DFT results

crystal  system  method  remark  vacancy exchange barrier with a neighboring Ta vacancy [eV]  activation energy of the vacancy hop relative to that of Ta itself (difference in barriers minus vacancy binding) [eV]
Ta-site Mg in amorphous Ta75Si25  averaged over the different sites  RPBE on r2SCAN geometries  not checked against measurements; a learned potential made the glass; some hops end in hardly any well; sites were chosen for an easy hop of the host's atom  0.15  -0.69